{"formula": "In₂GaSb₃", "sg": "Cc, monoclinic", "case": "+1% equibiaxial strain in (010)", "xc": "DFT-LDA", "calculated E_gap [eV]": 0.00}
{"formula": "Cd₆S₅Se", "sg": "P3m1, trigonal", "xc": "HSE06@PBE", "calculated lowest direct bandgap [eV]": 1.701}
{"formula": "CoAgAlAs", "sg": "Pm, monoclinic", "xc": "PET-OMat-S (machine-learned potential)", "remark": "without LO-TO splitting", "highest Γ-point phonon frequency [1/cm]": 323}
{"formula": "RuCo3", "sg": "Cmc21", "xc": "DFT (PBE)", "heat of formation [eV per atom]": 0.11}
{"formula": "W₃MoO₁₂", "sg": "Cm, monoclinic", "xc": "HSE06@PBE", "calculated E_gap [eV]": 2.79}
{"formula": "Mg3ZnO4", "sg": "Cmmm", "xc": "DFT-LDA", "S-wave velocity of the polycrystalline material [km/s]": 5.142, "Debye temperature from elastic constants [K]": 808.0}
{"formula": "PbCaTi₂O₆", "sg": "R3m, rhombohedral", "case": "-1% equibiaxial strain in (0001)", "xc": "DFT (PBEsol)", "volume per atom [Å3/atom]": 11.8}
{"formula": "KMnAs", "sg": "P4/nmm, tetragonal", "xc": "PET-OMat-S (machine-learned potential)", "volume per atom [Å3/atom]": 24.0}
{"formula": "WMo₃Te₈", "sg": "Pmm2, orthorhombic", "xc": "HSE06@PBE", "calculated E_gap [eV]": 1.12}
{"formula": "MoReS₄", "sg": "Pm, monoclinic", "case": "uniaxial strain ε = +1% along [100]", "xc": "r²SCAN+D3(BJ)", "density of electronic states g(E) within roughly 0.2 eV on either side of the Fermi level [states/eV per atom]": 0.505, "energy difference ΔE with respect to the unstrained lattice [meV/atom]": 0.798, "tension-positive uniaxial stress [GPa]": 1.392}
{"formula": "La₄FeCuO₈", "sg": "Cmmm, orthorhombic", "case": "+0.8% equibiaxial strain in (010)", "xc": "PET-OMat-S (machine-learned potential)", "volume per atom [Å3/atom]": 14.9}
{"formula": "rocksalt CdO", "xc": "PBE+D4", "remark": "doubtful", "density of electronic states g(E) within roughly 0.4 eV on either side of the Fermi level [states/eV per atom]": 0.046}